Crystal; Case; Method; Strain along the (0001) plane normal [%]
wurtzite cuprous chloride; +1.5% biaxial strain in the (0001) plane; GGA-PBEsol; -1.657